monoclinic Co-Pt-Ni compound Co₄PtNi₅ in C2/m, No. 12
functional: PBEsol
mean distance d_avg of the 12 nearest atoms from the Co site: 2.487 Å

orthorhombic HfSn₂GeO₈ in Cmmm, No. 65
functional: HSE06
theoretical energy gap: 3.66 eV

rhombohedral Sc₂GeCl₂ in R3̄m, No. 166
functional: r²SCAN
average DOS within approximately ±0.2 eV of the Fermi level: 0.152 states/eV per atom

Pb3CdS4 in P4/mmm
functional: PET-MAD-S 1.6 (machine-learned potential)
remark: without LO-TO splitting
highest Γ-point phonon frequency: 266 cm^-1